Calculated properties

Q: What does LAK on r²SCAN geometries give for a Ga atom (bonded to 4 O; 2.98 Å from the defect) at interstitial H (charge -1; as a hydroxyl; nearest metals Zn at 2.5 Å, Ga at 2.6 Å, Ga at 2.6 Å, Zn at 2.7 Å and In at 3.0 Å) in amorphous InGaZnO4 (remark: such values missed their lab check; a learned potential made the glass; it may ionize in a larger cell; metals trap two of the electrons, and in HSE06 such forms are almost never as stable as charge +1; includes a lasting rearrangement of the glass)?
A: The ⁷¹Ga C_Q is 18.8 MHz.

Task: estimate the r2SCAN result for a Ga atom (bonded to 4 O; 2.39 Å from the defect) at an O vacancy holding two H (charge +2; as one H on metal and a hydroxyl; the missing O was bonded to 3 Ga; nearest metals Ga at 1.8 Å, Ga at 1.8 Å, Ga at 2.6 Å, Ga at 3.1 Å and Ga at 3.5 Å) in amorphous Ga2O3 (remark: such values missed their lab check; a learned potential made the glass).
Answer: ⁷¹Ga C_Q -19.5 MHz and η (EFG) 0.70